Formula; Space group; Case; Functional; Remark; Result
Pca2_1 Hf0.5Zr0.5O2 (010) slab in vacuum (6 cation layers); -; unpassivated surfaces, -1.5% equibiaxial strain, polar direction c, Hf and Zr ordered in alternate layers; PBEsol on r2SCAN+rVV10 geometries; "not checked against measurements; it may have no barrier to the lower form; only metastable"; "surface energy per unit area (mean of both faces, relative to the equally strained crystal) 1.9 J m-2; energy difference ΔE relative to the undeformed monoclinic (P21/c) bulk crystal 575.0 meV per cation; absolute vacuum-level difference between the two surfaces 0.00 eV"
amorphous InGaZnO_x (In/Ga/Zn molar ratio 3/1/2); -; "In atom (with a share of the trapped electrons; neighbours O at 2.15, 2.16, 2.22 and 2.22 Å; nearest metal In at 2.73 Å; 2.15 Å from the defect) at an O vacancy holding one H (charge -1; as H on metal; the missing O was bonded to 3 In and 1 Ga; nearest metals In at 2.0 Å, Ga at 2.1 Å, In at 2.2 Å, In at 2.2 Å and Zn at 3.3 Å)"; r2SCAN ΔSCF; "not checked against measurements; a learned potential made the glass; it may ionize in a larger cell; metals trap two of the electrons, and in HSE06 such forms are almost never as stable as charge +1; without the cell's charged background, about 0.2 eV higher per unit of positive charge"; In 3d core-level binding energy shift relative to the In average in the defect-free film -0.46 eV
ferroelectric orthorhombic HfO2 (space group Pca21) with 1.56% of the anion sites occupied by Se; -; Hf32O63Se cell at zero stress, coherent polarization reversal in which polar layers become spacers and vice versa; HSE06 on r2SCAN+rVV10 geometries; "not checked against measurements; may be too low, as this method's own top may lie elsewhere"; polarisation switching barrier 36.5 meV per formula unit
α-quartz silica; -; (C_{O} + S_{O}) complex, spin-1/2 center with charge +1 and roughly C1 symmetry; PBEsol on HSE06 geometries; -; "N↑ − N↓ summed over all C atoms 0.66 electrons; N↑ − N↓ summed over all O atoms 0.13 electrons; N↑ − N↓ summed over all S atoms 0.13 electrons; N↑ − N↓ summed over all Si atoms 0.08 electrons"
corundum (alumina); -; (Hf_{Al} + Mg_{Al}) complex, lowest-energy structure taken separately for each charge; DD-r2SCAN; "the supercell may bias an open shell's anisotropy; not checked against measurements"; "dΔE_f/dε for (001) in-plane biaxial strain (positive in tension), q = -1, ε_F = 0 at the VBM -635 meV/%; ∂E_form/∂ε for [100] uniaxial loading with free lateral relaxation, tensile strain positive, charge -1, Fermi energy at the VBM -224 meV/%"
CH3CH2CH2 on the Al-terminated (100) surface of NiAl; -; -; r2SCAN+rVV10//rev-vdW-DF2; the same calculation in rev-vdW-DF2 missed its lab check; formation energy ΔE_f with respect to gaseous CH4 and H2 1.14 eV
Ga at the Cu(111)/TiN(111) coincidence interface with N-terminated TiN; -; area per solute 0.66 nm², supercell with 4:3 surface cells, rotation angle 30°, in-plane strains in TiN of -2.4% and -2.4%; DFT (PBEsol); "the same calculation in r2SCAN missed its lab check; an idealized interface, with no sites tried inside the TiN"; Rice-Wang change in cleavage work per impurity atom (negative when embrittling), impurity left on the Cu side of the cleaved interface -0.47 eV
Na2Si2O5 with an amorphous structure; -; reaction Na-O + NH3 → Na-NH2 + H-O of one molecule with one Na-O bond, one representative site: d(Na–O) = 2.28 Å, attacked Na neighbors 5 O, leaving O neighbors 1 Si + 3 Na, ∠Na–O–X = 86°, 99°, 134° from this bond; PBE0-D3(BJ) on r2SCAN+rVV10 geometries; "the same calculation in r2SCAN+rVV10 missed its lab check on reaction energies; a learned potential made the glass; other bonds change too; the search is unsure in glasses with a metal; includes a lasting rearrangement of the glass"; Δ_rE relative to the infinitely separated molecule and glass, negative if exoergic 1.51 eV
an O vacancy with Mg in place of Hf beside it near the interface of amorphous HfO2 on amorphous SiO2; -; 1.2 Å into the amorphous HfO2 from interface 1; hybrid DFT (HSE06); "one site in one model; the glass itself may hold the carrier; a nearby site is lower; a lower state of another sort isn't counted; this method missed its lab check"; thermodynamic charge-state transition energy (0/-2) measured from the valence band top of amorphous HfO2 4.90 eV
monoclinic P21/c structure of ZrO2 doped with aluminum on 12.5% of the cation sites, compensated by vacancies on 3.12% of the O sites, the dopants being clustered on neighbouring sites; -; fully relaxed Zr28Al4O62 supercell; DFT (PBEsol); not checked against measurements; calculated E_gap (counting any defect levels) 3.5 eV
the gas-phase abstraction Ni(dmap)2 + CH3 → Ni(CH3N(CH3)CH2C(CH3)O)(dmap) + CH4; -; dmap: 1-dimethylamino-2-propoxide; PBE0-D3(BJ)//ωB97X-D3(BJ); the same calculation in ωB97M-V missed its lab check on activation energies; enthalpic barrier at 298 K from infinitely separated reactants along the doublet reaction path 3.8 kJ mol⁻¹
Mg3CdTe4; P-43m; Co_{Cd}, ordered alloy; r2SCAN+rVV10 with HSE06 band edges; this method missed its lab check; lowest charge state that is stable -1 e
bare monoclinic HfO2(001); -; "O atom (in HO2; bonded to H and O, and to Hf of the surface; donating an H bond to O) of reacted H2O2 (split into HO2 (on Hf) and H (on O)), coverage 0.95 per nm²"; r2SCAN on r2SCAN+rVV10 geometries; "the surface is metastable, as it has a lower form; other products may be lower"; initial-state Bader charge of O (no core hole) -0.77 e
a Ga vacancy near the interface of Si3N4 on the polar faces of Al0.25Ga0.75N; -; 0.7 Å into the Al0.25Ga0.75N from interface 1, the metal face, (0001), of Al0.25Ga0.75N against Si3N4, at a site bonded to 4 N; hybrid DFT (HSE06); one site in one model; "net magnetic moment (spin only) in charge state +3 0.00 Bohr magnetons; minimum nitrogen–nitrogen separation across the vacancy in the +3 charge state 1.28 Å"
h-BN; P63/mmc; N on B's site next to a vacancy of B, at the measured lattice, charge +1, spin 1, about C2v symmetry, nucleus: N with 1 N at 1.39 Å and 2 B at 1.47 to 1.48 Å, 1.39 Å from the atom with the most spin, mean of 2 alike; r2SCAN on HSE06 geometries; -; "e²Qq/h (¹⁴N) 3.83 MHz; local spin population from Voronoi analysis 0.093 electrons"
N at a subsurface interstitial site of Ti(0001); -; 1.9 N nm⁻², minimum-energy subsurface site no deeper than 2.15 Å; BEEF-vdW on rescaled rev-vdW-DF2 geometries; "the same calculation in rev-vdW-DF2 missed its lab check on pure metals; magnetic, but relaxed without spin"; "formation energy of absorbed N from gas-phase NH3 with 3/2 H2(g) as by-product (negative means exothermic) -2.38 eV; energy referenced to nitrogen adsorbed on the surface -0.42 eV"
amorphous InZnO_x (In/Zn = 2/1); -; "O atom (neighbours Zn at 1.94 Å (which has 4 O), Zn at 1.95 Å (4 O), In at 2.01 Å (5 O); 2.44 Å from the defect) at an O vacancy holding two H (charge 0; as two H on metals; the missing O was bonded to 1 In and 2 Zn; nearest metals Zn at 2.0 Å, In at 2.1 Å, Zn at 2.3 Å, In at 3.4 Å and In at 3.4 Å)"; r2SCAN ΔSCF; "not checked against measurements; a learned potential made the glass"; O 1s core-level binding energy shift relative to the O average in the defect-free film -0.25 eV
C on Ga's site with added H near the interface of Al2O3 on GaN(0001); -; 5.9 Å deep in GaN, interface 1, Ga-face (0001) GaN/Al2O3; hybrid DFT (HSE06); "one site in one model; shallow levels aren't counted; the passivant doesn't stay bonded at the defect"; "lowest-energy charge state with the Fermi level at the GaN valence band edge 2 e; stable defect charge state at E_F = E_C of GaN 0.00 e"
nickel disilicide (NiSi2); Fm-3m; Al randomly substituted for Si, 5.8 defects per 100 lattice sites, i.e. 9% of the Si sublattice, static lattice, directionally averaged; LDA + Kubo-Greenwood on PBEsol geometries; the extrapolation to zero broadening is over 20% unsure; "residual electrical resistivity 8.4 μΩ-cm; residual electrical resistivity normalized by defect concentration 1.4 μΩ cm per % of sites"
amorphous InGaZnO_x (In/Ga/Zn molar ratio 5/1/3); -; O atom (bonded to 2 In and 2 Zn at 1.92 to 2.20 Å), undefected host, quenched structure no. 5; r2SCAN with semicore states; "such values missed their lab check; a learned potential made the glass"; ¹⁷O quadrupole coupling C_Q (eQV_zz/h) 2.13 MHz
SiH3CH3 adsorbed on the Ru/Si-terminated (110) facet of RuSi with CsCl-type structure at an Si precoverage of 14.4 per nm²; -; 0.97 nm² of surface per periodic cell; rev-vdW-DF2; this method missed its lab check on clean surfaces; adsorption energy (negative values indicate binding) -0.30 eV
Nb2O5 with an amorphous structure; -; reaction Nb-O + CH3OH → Nb-OCH3 + H-O of one molecule with one Nb-O bond, before reaction, molecule adjacent to a single bond of length 2.05 Å selected for low TS energy, target Nb bound to 6 O, departing O bound to 2 Nb with a bond angle of 135°; r2SCAN+rVV10; a learned potential made the glass; "d(Nb–O) between the attacked and leaving atoms 2.07 Å; distance from the molecule-derived O to the attacked Nb site 2.27 Å; separation between the incoming molecule's O and the transferred H 0.98 Å; O(leaving)–H(transferred) distance 2.77 Å"
amorphous In-Ga-Zn oxide (In:Ga:Zn = 5:1:6); -; "Ga atom (bonded to 4 O; 3.80 Å from the defect) at an O vacancy holding two H (charge +2; as one H on metal and a hydroxyl; the missing O was bonded to 4 Zn; nearest metals Zn at 1.9 Å, Zn at 1.9 Å, Zn at 2.0 Å, Zn at 2.0 Å and Ga at 3.6 Å)"; LAK on r2SCAN geometries; "such values missed their lab check; a learned potential made the glass"; ⁷¹Ga quadrupolar coupling constant C_Q -10.1 MHz
Si; Fd-3m; Be on Si's site at the 30° Shockley partial, Burgers vector 1/6⟨112⟩, line along ⟨110⟩, glide plane (111), core structure: glide set, with its core atoms paired along the line, one defect per 15.4 Å of line; HSE06 on r2SCAN geometries; the same calculation in r2SCAN missed its lab check; "defect–dislocation binding energy at E_F = E_V + 0.16 eV, positive for attraction 0.87 eV; defect–dislocation binding energy at E_F = E_V + 1.11 eV, positive for attraction 0.21 eV"
H-covered Ge(110) with one adatom bound to each topmost Ge; -; "etch step (*Ge)(*GeH)GeBr2 → the surface without it + GeBr2(g) (GeBr2 leaving; once the site has reacted with 1 HBr), computational cell spanning 1.36 nm² in the surface plane"; HSE06-D3(BJ)//r2SCAN+rVV10; r2SCAN+rVV10 missed its lab check on desorption; "reaction energy E_rxn with the separated products as the final state 1.06 eV; energy required to desorb the volatile reaction product 0.85 eV"
gallium nitride (GaN); -; (Al_{Ga} + Mn_{Ga}) complex, charge -1, spin 5/2, about C1 symmetry, nucleus: N with 3 Ga at 1.90 to 1.91 Å and 1 Mn at 2.08 Å, 2.08 Å from the atom with the most spin; DD-PBE0 on HSE06 geometries; -; "isotropic hyperfine parameter A_iso of ¹⁴N 1.32 MHz; dipolar hyperfine coupling T of ¹⁴N (A∥ = A_iso + 2T) 0.33 MHz; e²Qq/h (¹⁴N) -1.51 MHz; local spin population from Voronoi analysis 0.069 electrons"
pristine (110) surface of rutile SnO2; -; ordered monolayer of the thiol C6H5F9S (R-SH → RS* + H*, R = 1H,1H,2H,2H-perfluorohexyl, H* on a surface anion); rev-vdW-DF2; "this kind of calculation missed its lab check; sensitive to the slab's thickness"; most favourable monolayer density in terms of energy per molecule (of 1.86, 2.33 and 3.11) 1.86 molecules/nm²
third transition state in the aqueous oxidation of the Ge-Si bond of Ge(OH)3-SiH3 (a cluster model of SiGe) by H2O2 with F⁻; -; "3 further explicit waters, etchant at 1 mol/L, its parts already together, multistep oxidation; at this point: Si-O forms and H transfer"; ωB97M-V/SMD//B3LYP-D4; -; "intrinsic atomic orbital partial charge on the central germanium atom 0.82 e; q_IAO(leaving Si) 1.06 e"
non-crystalline InGaZnO4 formed by cooling at 3 kelvin per picosecond; -; "O atom (bonded to 2 In, 1 Ga and 1 Zn; to 1 In, 1 Ga and 1 Zn without the defect; 2.43 Å from the defect) at an O vacancy holding one H (charge -1; as H on metal; the missing O was bonded to 3 Ga; nearest metals Ga at 1.7 Å, Ga at 2.0 Å, Ga at 2.2 Å, Ga at 3.0 Å and Zn at 3.3 Å)"; LAK on r2SCAN geometries; "such values missed their lab check; a learned potential made the glass; metals trap two of the electrons, and in HSE06 such forms are almost never as stable as charge +1"; ¹⁷O quadrupole coupling C_Q (eQV_zz/h) 2.52 MHz
protolytic ligand substitution of RhCl3(g) with CH3C(O)OH(g) that produces Rh(CH3C(O)O)Cl2(g) and releases HCl(g); -; -; CCSD(T)//ωB97X-D3(BJ); "the same calculation in ωB97M-V missed its lab check on activation energies; a ground state's spin is unsure; its basis overbinds saddles with such heavy atoms, so the barrier is probably too low"; TS enthalpy relative to isolated reactants (triplet surface, T = 298 K) -23.3 kJ mol⁻¹
amorphous In-Ga-Zn oxide (In:Ga:Zn = 2:2:1); -; O atom (neighbours Ga at 1.87 Å (which has 4 O), Zn at 2.03 Å (4 O), In at 2.26 Å (6 O), In at 2.61 Å (6 O)), defect-free, quenched sample 8, 1 eV broadening, energy scale calibrated to ZnO's measured peak; LAK with a full core hole on r2SCAN geometries; "such values missed their lab check; a learned potential made the glass"; "X-ray absorption onset E_onset at the O K edge (0.25 Mb criterion) 531.95 eV; O K-edge XAS centroid (528–548 eV) 538.02 eV; O K-edge NEXAFS peak position (1st of 3) 533.7 eV; E_peak (O K-edge XAS, 2nd of 3 peaks) 536.7 eV; O K-edge XAS peak energy E_peak (3rd of 3) 546.0 eV"
bare rutile TiO2(110); -; ligand transfer O* + COCl2 → O-COCl* + Cl*, which hands Cl to a top Ti atom (originally bonded to 5 O), 1.15 nm² cell; ωB97M-V//r2SCAN+rVV10; "not checked against measurements; sensitive to the slab's thickness"; "reaction barrier with respect to the adsorbed reactant 0.71 eV; transition-state energy vs. reactants at infinite separation -0.21 eV; reverse reaction barrier 2.21 eV; overall energy barrier (largest energy rise from any state to any later state) 0.71 eV"